Simulation summary

At the PBEsol ΔSCF on r2SCAN+rVV10 geometries level, a Cl atom (bonded to Cl) of intact adsorbed Cl2 on hydroxylated m-HfO₂(001) at a bridging OH coverage of 7.6 nm⁻² (at a coverage of 0.95/nm²) (remark: not checked against measurements; less sure, as electrons probably drifted into a level that the hole pulls down) shows a Cl 2p3/2 binding energy shift relative to Cl bonded to Cl in gas-phase Cl₂ of -3.37 eV.